{"compound": "Ga₄Mn₃", "space_group": "R-3m, no. 166", "system": "point defect V_{Mn} (q = 0) (14-fold site), 28-atom simulation cell, Ga-rich chemical potentials", "method": "DFT (r2SCAN)", "remark": "doubtful", "defect formation enthalpy ΔH_f [eV]": 0.37}
{"compound": "IrCr₅", "space_group": "P4/mmm, no. 123", "system": "point defect Au_{Ir}, site fraction 1/4", "method": "DFT (r2SCAN)", "remark": "doubtful", "cell length a [Å]": 2.993, "c-axis lattice parameter [Å]": 9.057, "average distance from the dopant site to its 14 nearest neighbors [Å]": 2.845, "ΔV_atom/V_atom [%]": 2.724}
{"compound": "LTO NiLa₂O₄", "system": "point defect Sc_{La}, Sc doping level: 12.5%", "method": "PBEsol+DMFT", "largest long-lived d-shell local moment in the paramagnetic state [Bohr magnetons]": 1.840, "max. d-shell μ_inst [Bohr magnetons]": 1.891}
{"compound": "InBSb2", "space_group": "P3m1", "system": "(11-20) surface, 6.1 Å film", "method": "BEEF-vdW", "density of states within about 0.2 eV of the Fermi energy [states/eV per atom]": 0.216}
{"compound": "Pb₇S₂Se₃Te₂", "space_group": "P-1, no. 2", "system": "point defect Bi_{Se} (site 1 of 2), site fraction 1/6", "method": "hybrid DFT (HSE06)", "computed width of the largest electronic gap close to E_F [eV]": 0.661, "computed electronic gap between occupied and empty levels [eV]": 0.000}
{"compound": "Y₆C₂N", "space_group": "C2/m, no. 12", "system": "(010) surface plane, thickness t = 3.5 Å", "method": "sX-LDA", "remark": "doubtful: it includes the strain energy of another functional's geometry", "E_surf [J m⁻²]": 1.20}
{"compound": "PtRhSi", "space_group": "F-43m, no. 216", "system": "point defect Fe_{Pt}, site fraction 1/8", "method": "r2SCAN+rVV10", "substitution energy E_sub [eV]": 1.61}
{"compound": "LuBiO4", "space_group": "P2/c", "method": "HISS", "computed energy band gap [eV]": 2.83}